[CHGNet 0.3.0 (machine-learned potential)] MgZn3O4 (Amm2), -1% uniaxial strain along [010]: volume per atom = 12.9 A^3/atom
[GGA-PBE] Ca5Fe2Sb6 (Pbam): lattice parameter along the a axis = 12.23 Å, unit cell dimension b = 14.02 Å, c = 4.371 Å
[MACE-MPA-0 (machine-learned potential)] rock-salt silver(I) chloride, -1.5% (110) biaxial strain: strain energy per atom = 0.855 meV per atom, avg. in-plane stress (+ = tension) = -0.406 GPa
[WC] HfZrS4, sheet, +6% biaxial strain in its plane (remark: doubtful): directional harmonic mean hole mass ⟨1/mh*⟩⁻¹ = 1.097 m_0